Simulation summary

| Formula | System | Theory | Remark | Result |
|---|---|---|---|---|
| α-quartz SiO₂(0001) (bare, siloxane-bridged surface, no silanols) | etch step (*O)SiF3 + HF(g) → *OH + SiF4(g) (HF breaking the last Si-O back bond; once the site has reacted with 3 HF), simulation cell of 1.44 nm² | HSE06-D3(BJ)//r²SCAN+rVV10 with a ωB97M-V cluster correction | not checked against measurements | energy of adsorption before reaction (negative = favourable) -0.25 eV; ΔE_rxn with reactants and products at infinite separation -0.13 eV; energy of the adsorbed products relative to the separated reactants -0.46 eV; desorption energy E_des of the volatile product 0.32 eV |
| otherwise Cl-terminated Ge(001)-(2×1) | reaction C2H4(g) → C2H4* (addition to dangling bonds; one C atom bonds to each site) at the two atoms of one dimer (bare Ge and bare Ge), A = 2.56 nm² per surface cell | r²SCAN+rVV10 | not checked against measurements | ΔE_ads before reaction (negative if bound) -1.11 eV; reaction energy from separated reactants to product -1.75 eV |